At the r2SCAN+rVV10 level, Fe_3/graphene (lowest heaped or upright form) shows a minimum Fe–Fe distance within the cluster of 2.25 Å, a d_min to surface C of 2.25 Å, a total Bader charge of the cluster of 0.96 e, a total Hirshfeld spin moment of the cluster of 8.9 μB and an E_adh (vs. isolated cluster at its as-adsorbed geometry, positive if bound) of 1.42 eV.
According to r2SCAN+rVV10, Fe_6 cluster adsorbed on W(110) (lowest heaped or upright form) has a minimum Fe–Fe distance within the cluster of 2.29 Å, a d_min to surface W of 2.41 Å, a total Bader charge of the cluster of 0.00 e, a total Hirshfeld spin moment of the cluster of 17.5 μB and an E_adh (vs. isolated cluster at its as-adsorbed geometry, positive if bound) of 15.26 eV.
According to DFT (PBEsol), a supported Fe_4 cluster on bare TiN(111), Ti-terminated (lowest heaped or upright form) (remark: the slab's magnetism may be an artefact; its magnetic state differs between methods) has a minimum Fe–Fe distance within the cluster of 2.21 Å, a d_min to surface Ti of 2.49 Å, a total Bader charge of the cluster of -1.70 e, a total Hirshfeld spin moment of the cluster of 10.0 μB and an E_adh (vs. isolated cluster at its as-adsorbed geometry, positive if bound) of 9.33 eV.
At the r2SCAN+rVV10 level, a cluster of 5 Fe atoms on a MoS2 monolayer (lowest flat-lying form) (remark: the flat form isn't level) shows a minimum Fe–Fe distance within the cluster of 2.34 Å, a d_min to surface S of 2.19 Å, a total Bader charge of the cluster of 1.70 e, a total Hirshfeld spin moment of the cluster of 15.9 μB and an E_adh (vs. isolated cluster at its as-adsorbed geometry, positive if bound) of 4.45 eV.
According to r2SCAN+rVV10, a cluster of 4 Fe atoms on a WSe2 monolayer (lowest heaped or upright form) has a minimum Fe–Fe distance within the cluster of 2.26 Å, a d_min to surface Se of 2.36 Å, a total Bader charge of the cluster of 0.75 e, a total Hirshfeld spin moment of the cluster of 11.8 μB and an E_adh (vs. isolated cluster at its as-adsorbed geometry, positive if bound) of 1.81 eV.
According to r2SCAN+rVV10, a 4-atom Fe cluster on the bare m-HfO2(-111) surface (lowest heaped or upright form) has a minimum Fe–Fe distance within the cluster of 2.28 Å, a d_min to surface O of 1.97 Å, a total Bader charge of the cluster of 0.51 e, a total Hirshfeld spin moment of the cluster of 12.1 μB and an E_adh (vs. isolated cluster at its as-adsorbed geometry, positive if bound) of 5.16 eV.